First-principles data

tetragonal ordered CdSe0.5S0.5 (space group P-4m2, #115) was studied in AM05 (remark: doubtful: it includes the strain energy of another functional's geometry), where its energy of mixing from CdS and CdSe in the F-43m structure equals 6.148 meV/atom.